crystal  symmetry  case  functional  result
intermetallic Zr3TaAu8  Immm, orthorhombic  -  DFT (PBEsol)  calculated electronic band gap 0.00 eV
intermetallic Sc5Ag4Al  P4/mmm, tetragonal  -  r2SCAN meta-GGA  unit-cell parameter a 3.408 angstrom; c-axis lattice parameter 17.08 angstrom; crystal density 5.718 g cm⁻³; mean nearest-neighbor separation 2.941 angstrom
lithium manganese oxide Li7Mn5O12  P2/m, monoclinic  -3% (100) biaxial strain, out-of-plane dimension fixed  r2SCAN meta-GGA  magnetization M 0.50 Bohr magnetons per atom
ordered Mg0.5Zn0.5Pt3  Fm-3m, cubic  -  HSE06 hybrid DFT  density of states N(E) averaged over approximately EF ± 0.2 eV 0.726 states/eV per atom